{"formula": "Y2GaAl4Si", "sg": "Amm2", "xc": "PBEsol", "lowest Γ-point phonon frequency excluding acoustic modes (imaginary reported as negative) [cm-1]": 124.4}
{"formula": "beta-InSe", "sg": "P63/mmc", "case": "-2% biaxial strain in the (0001) plane", "xc": "r²SCAN+D3(BJ)", "lowest Γ-point phonon frequency excluding acoustic modes (imaginary reported as negative) [cm-1]": 16.20}
{"formula": "PdCu2Li2", "sg": "R-3m", "xc": "PET-OMat-S (machine-learned potential)", "lowest Γ-point phonon frequency excluding acoustic modes (imaginary reported as negative) [cm-1]": 103.1}
{"formula": "FeAg9Zn2", "sg": "P4/mmm", "xc": "PET-OMat-S (machine-learned potential)", "lowest Γ-point phonon frequency excluding acoustic modes (imaginary reported as negative) [cm-1]": 51.44}
{"formula": "ordered MgSi0.5Ge0.5O3", "sg": "C2/m", "xc": "MACE-MPA-0 (machine-learned potential)", "lowest Γ-point phonon frequency excluding acoustic modes (imaginary reported as negative) [cm-1]": 146.9}
{"formula": "Cs2PbCl5Br", "sg": "I4mm", "xc": "PET-MAD-S 1.6 (machine-learned potential)", "lowest Γ-point phonon frequency excluding acoustic modes (imaginary reported as negative) [cm-1]": 41.07}
{"formula": "ordered GeS0.4Se0.4Te0.2", "sg": "R3m", "xc": "PET-OMat-S (machine-learned potential)", "lowest Γ-point phonon frequency excluding acoustic modes (imaginary reported as negative) [cm-1]": 37.05}
{"formula": "Zr7W6O30", "sg": "P3", "xc": "MACE-MPA-0 (machine-learned potential)", "lowest Γ-point phonon frequency excluding acoustic modes (imaginary reported as negative) [cm-1]": -32.72}
{"formula": "COTe", "sg": "R3m", "case": "-1% uniaxial strain along [11-20]", "xc": "optB88-vdW", "remark": "doubtful: the differences between the cells may be largely numerical noise or rounding", "lowest Γ-point phonon frequency excluding acoustic modes (imaginary reported as negative) [cm-1]": 73.29}
{"formula": "La2Se2HF", "sg": "P-6m2", "xc": "PET-MAD-S 1.6+D3(BJ) (machine-learned potential)", "lowest Γ-point phonon frequency excluding acoustic modes (imaginary reported as negative) [cm-1]": 82.57}
{"formula": "Pb3GeSe4", "sg": "I4/mmm", "xc": "MACE-MPA-0 (machine-learned potential)", "lowest Γ-point phonon frequency excluding acoustic modes (imaginary reported as negative) [cm-1]": -126.5}
{"formula": "ordered PbZn0.5Hg0.5Te2", "sg": "P2/m", "xc": "PET-OMAD-S (machine-learned potential)", "lowest Γ-point phonon frequency excluding acoustic modes (imaginary reported as negative) [cm-1]": 13.24}
{"formula": "Pt2Se3", "sg": "R-3m", "xc": "rVV10", "lowest Γ-point phonon frequency excluding acoustic modes (imaginary reported as negative) [cm-1]": 56.96}
{"formula": "Ca4Ag4Bi3Sb", "sg": "I4mm", "xc": "PBEsol", "lowest Γ-point phonon frequency excluding acoustic modes (imaginary reported as negative) [cm-1]": 19.48}
{"formula": "LiCa2CuO4", "sg": "P4/mmm", "xc": "N12", "lowest Γ-point phonon frequency excluding acoustic modes (imaginary reported as negative) [cm-1]": 112.8}
{"formula": "C10H14O4Pt", "sg": "P-1", "case": "at 1.5 GPa", "xc": "rVV10", "lowest Γ-point phonon frequency excluding acoustic modes (imaginary reported as negative) [cm-1]": 67.46}
{"formula": "K5HBr4", "sg": "R-3m", "xc": "PBEsol", "lowest Γ-point phonon frequency excluding acoustic modes (imaginary reported as negative) [cm-1]": 34.63}
{"formula": "TiPt2Se5Te", "sg": "P3m1", "xc": "r²SCAN+rVV10", "lowest Γ-point phonon frequency excluding acoustic modes (imaginary reported as negative) [cm-1]": 22.78}
{"formula": "HfPdAu", "sg": "I4mm", "xc": "HSE06", "lowest Γ-point phonon frequency excluding acoustic modes (imaginary reported as negative) [cm-1]": 121.1}
{"formula": "C6H2F4O2", "sg": "P21/c", "xc": "rVV10", "lowest Γ-point phonon frequency excluding acoustic modes (imaginary reported as negative) [cm-1]": 47.15}
{"formula": "MgNb2C", "sg": "R3m", "xc": "PBEsol", "lowest Γ-point phonon frequency excluding acoustic modes (imaginary reported as negative) [cm-1]": 133.7}
{"formula": "ordered Sr0.8Ca0.2S", "sg": "I4/mmm", "xc": "PBEsol", "lowest Γ-point phonon frequency excluding acoustic modes (imaginary reported as negative) [cm-1]": 53.75, "mean clamped-ion dielectric constant": 4.934, "n∞ (orientational average)": 2.221, "extraordinary minus ordinary refractive index": 0.001}
{"formula": "Al5N2PAs2", "sg": "R3m", "xc": "MACE-MPA-0 (machine-learned potential)", "lowest Γ-point phonon frequency excluding acoustic modes (imaginary reported as negative) [cm-1]": 54.13}
{"formula": "Fe5Al2C3", "sg": "R-3m", "xc": "SevenNet-l3i5 (machine-learned potential)", "lowest Γ-point phonon frequency excluding acoustic modes (imaginary reported as negative) [cm-1]": 56.88}
{"formula": "CaSn2S3", "sg": "P-3m1", "xc": "PBEsol", "lowest Γ-point phonon frequency excluding acoustic modes (imaginary reported as negative) [cm-1]": 58.41, "strong optical absorption onset E_onset at 10 μm⁻¹ [eV]": 1.780, "power reflection coefficient at 589 nm [%]": 41.81, "optical constant n at 589 nm": 4.494, "extinction coefficient k at 589 nm": 0.839, "optical constant n at 193 nm": 1.073}
{"formula": "AmI2", "sg": "P21/c", "xc": "PBEsol", "lowest Γ-point phonon frequency excluding acoustic modes (imaginary reported as negative) [cm-1]": 31.18}
{"formula": "RbCuGe2", "sg": "P42/mmc", "xc": "PBEsol", "remark": "doubtful: it relaxed to a cell whose proportions differ from the given one's by over 8%", "lowest Γ-point phonon frequency excluding acoustic modes (imaginary reported as negative) [cm-1]": -68.53}
{"formula": "K2PuCl6", "sg": "P-3m1", "xc": "PBEsol", "lowest Γ-point phonon frequency excluding acoustic modes (imaginary reported as negative) [cm-1]": -49.89}
{"formula": "Rh2NiAl4", "sg": "R-3m", "xc": "HSE06", "lowest Γ-point phonon frequency excluding acoustic modes (imaginary reported as negative) [cm-1]": 116.7}
{"formula": "C10H6Al2F4N4", "sg": "C2/m", "xc": "rVV10", "lowest Γ-point phonon frequency excluding acoustic modes (imaginary reported as negative) [cm-1]": 53.08}
{"formula": "Ni5Cu7", "sg": "Cmmm", "xc": "PBEsol", "lowest Γ-point phonon frequency excluding acoustic modes (imaginary reported as negative) [cm-1]": 93.99}
{"formula": "PbHgS2", "sg": "P3m1", "xc": "WC", "lowest Γ-point phonon frequency excluding acoustic modes (imaginary reported as negative) [cm-1]": 36.67}